Calculated properties

RPBE ΔSCF on r²SCAN+rVV10 geometries gives a surface Si atom (bonded to 4 Ni and Si, and to Cl of the adsorbate; level with the adsorbate-free surface's top heavy atom; one of 2 alike) beside intact adsorbed InCl3 on clean NiSi(010) surface (indexed in Pnma with b as the shortest axis) (coverage 0.89 × 10¹⁴ cm⁻²) (remark: its lab check passed, but had no case like this; the thin slab distorts; the surface is metastable, as it has a lower form; partly dissociated, with a bond stretched by over 18%; at best metastable, as a reacted form is lower) an EB(Si 2p3/2) (EF = 0, calibrated to one experimental line) of 99.95 eV and a Si 2p3/2 BE shift from the substrate signal of 0.28 eV.

DFT (r2SCAN) gives migration of the S_O–V_O pair in ZnO (path: the lowest for long-range travel within one plane, charge +2) (remark: a rival form or path lies close; not checked against measurements) an activation energy for migration under hydrostatic strain, volume change -1.5% of 1.425 eV, an activation energy for migration under hydrostatic strain, volume change +1.5% of 1.555 eV, a migration barrier Em (ε_biaxial = -2%, (001) plane) of 1.326 eV, a migration barrier Em (ε_biaxial = +2%, (001) plane) of 1.648 eV, an Em under [100] uniaxial stress at -1% strain (most favourable orientation) of 1.410 eV and an Em under [100] uniaxial stress at +1% strain (most favourable orientation) of 1.472 eV.